Computed values

Task: estimate the GGA-PBEsol result for a free-standing 2D crystal of WTeSe.
Answer: conduction band minimum below the vacuum level 3.44 eV